initially clean amorphous HfO₂ after adsorption of 2.5 HBr/nm², surface unit cell of 1.20 nm² | r2SCAN+rVV10 (remark: a rebuilt layer, which a real surface needn't reach; one patch of a glass that a learned potential made) | number of broken back bonds in the cell 1
OH-terminated a-SiO₂ with 5.5 HCl/nm² adsorbed (rearranged structure), surface unit cell of 1.45 nm² | r2SCAN+rVV10 (remark: a rebuilt layer, which a real surface needn't reach; one patch of a glass that a learned potential made) | number of broken back bonds in the cell 3
I-covered Al(110) at a coverage of 2.2 I atoms/nm², starting from the clean surface, surface unit cell of 0.90 nm² | r2SCAN+rVV10 | number of broken back bonds in the cell 0.0